compound	system	functional	remark	result
amorphous HfO2 with 6.7 OH per nm²	reaction [C4H9S]* + HfCpCl3 → Cl* + [C4H9S]Hf(C5H5)Cl2 (HfCpCl3 = trichloro(cyclopentadienyl)hafnium) at a full inhibitor layer of butanethiol (bound by BuSH + OH* → C4H9S* + H2O; 3.3 per nm²), 1.19 nm² cell	ωB97M-V//r2SCAN+rVV10	not checked against measurements; one patch of a glass that a learned potential made	net reaction energy with reactants and products at infinite separation 0.22 eV
pristine TiN(100)	reaction Ru(EtCp)(NC4H4) → C11H12NRu* + H* (by C-H scission, on the surface's metal atoms; Ru(EtCp)(NC4H4) = (ethylcyclopentadienyl)(pyrrolyl)ruthenium) at a full inhibitor layer of acetic acid (bound by AcOH → C2H3O2* + ½ H2; 5.6 per nm²), less one molecule per cell,, surface cell area 1.78 nm²	rev-vdW-DF2//r2SCAN+rVV10	not checked against measurements; other bonds change too	reaction energy from the separated reactants to the adsorbed products 0.62 eV